r2SCAN meta-GGA gives Dy₂Ir₂Zn (Immm) a G-modulus of 44 GPa and a Young's modulus of 119 GPa.